Calculated properties

4H-silicon carbide, Si antisite on the C site next to vanadium at the Si position, 4H polytype, charge +3, on the C site with 4 Si at 1.88 to 1.90 Å, atom: V with 5 C at 2.08 to 2.69 Å and 6 Si at 2.20 to 2.59 Å, part of the defect
functional: r2SCAN ΔSCF
remark: such values missed their lab check, which had only other elements; less sure, as charge may have moved towards the hole
V 2p CLS vs. substitutional vanadium (V) on the Si site in charge state +1: -0.71 eV
screening (final-state) component of the V 2p binding-energy shift vs. vanadium (V) substituting on the Si site, charge +1: -0.10 eV